Calculated properties

Calculations on Zr2TiPd4As4 in Pm with r2SCAN + SOC (remark: The undoped crystal's own electrons and holes change the coefficient by 10 μV/K or more up to 10²⁰ per cm³ at 300 K, up to 10²¹ at 600 K and up to 10²¹ at 900 K, and the second set's often at heavier doping and lower temperature too. Those values, of which some even have their sign reversed, hang on the overlap, and on giving electrons and holes the same relaxation time. r2SCAN can close a real gap. HSE06 gives these bands no gap) yield a undoped carriers of each sign (300 K) of 3.8e+20 per cm³, a undoped carriers of each sign (600 K) of 4.8e+20 per cm³ and a undoped carriers of each sign (900 K) of 6.4e+20 per cm³. Calculations on Sc3SnB in Pm-3m with r2SCAN + SOC (remark: The undoped crystal's own electrons and holes change the coefficient by 10 μV/K or more up to 10²¹ per cm³ at 300 K, up to 10²¹ at 600 K and up to 10²¹ at 900 K, and the second set's often at heavier doping and lower temperature too. Those values hang on the overlap, and on giving electrons and holes the same relaxation time. r2SCAN can close a real gap. HSE06 gives these bands no gap) yield a undoped carriers of each sign (300 K) of 3.1e+20 per cm³, a undoped carriers of each sign (600 K) of 4.7e+20 per cm³ and a undoped carriers of each sign (900 K) of 6.7e+20 per cm³. Calculations on Ge in P43212 with HSE06 + SOC yield a undoped carriers of each sign (600 K) of 5.6e+15 per cm³ and a undoped carriers of each sign (900 K) of 2.6e+17 per cm³. Calculations on Sb4S3 in R-3m with HSE06 + SOC yield a undoped carriers of each sign (300 K) of 2.2e+20 per cm³, a undoped carriers of each sign (600 K) of 2.3e+20 per cm³ and a undoped carriers of each sign (900 K) of 2.4e+20 per cm³. Calculations on Ba4AgSb3O12 in Im-3m with HSE06 + SOC yield a undoped carriers of each sign (900 K) of 3.4e+16 per cm³. With HSE06 + SOC, we obtain for Ti2Pt2GaSb in I-42d a undoped carriers of each sign (900 K) of 1.5e+17 per cm³. With r2SCAN + SOC, we obtain for MgHg2Cd2Te5 in I-4m2 (remark: The undoped crystal's own electrons and holes change the coefficient by 10 μV/K or more up to 10¹⁸ per cm³ at 600 K and up to 10¹⁹ at 900 K, and the second set's often at heavier doping and lower temperature too. Those values, of which some even have their sign reversed, hang on the gap, and on giving electrons and holes the same relaxation time. r2SCAN usually makes a gap too narrow. HSE06 gives these bands a gap of 0.77 eV) a undoped carriers of each sign (300 K) of 3.2e+14 per cm³, a undoped carriers of each sign (600 K) of 1e+17 per cm³ and a undoped carriers of each sign (900 K) of 9.3e+17 per cm³. Calculations on ZrP2Se6 in R3 with r2SCAN + SOC yield a undoped carriers of each sign (900 K) of 1.7e+16 per cm³. With r2SCAN + SOC, we obtain for ErAlGe in Cmcm (remark: The undoped crystal's own electrons and holes change the coefficient by 10 μV/K or more up to 10²¹ per cm³ at 300 K, up to 10²¹ at 600 K and up to 10²¹ at 900 K, and the second set's often at heavier doping and lower temperature too. Those values hang on the overlap, and on giving electrons and holes the same relaxation time. r2SCAN can close a real gap) a undoped carriers of each sign (300 K) of 3e+21 per cm³, a undoped carriers of each sign (600 K) of 3.1e+21 per cm³ and a undoped carriers of each sign (900 K) of 3.1e+21 per cm³. With HSE06 + SOC, we obtain for AgGa2AsSe2 in I-4m2 a undoped carriers of each sign (600 K) of 3e+15 per cm³ and a undoped carriers of each sign (900 K) of 1.1e+17 per cm³. Calculations on KAu(SO4)2 in C2/c with r2SCAN + SOC (remark: The holes are so heavy that they may hop rather than move in bands, which the calculation assumes) yield a undoped carriers of each sign (900 K) of 6.5e+15 per cm³. With HSE06 + SOC, we obtain for CuZnGaSe3 in Cm a undoped carriers of each sign (600 K) of 2.2e+14 per cm³ and a undoped carriers of each sign (900 K) of 1.9e+16 per cm³.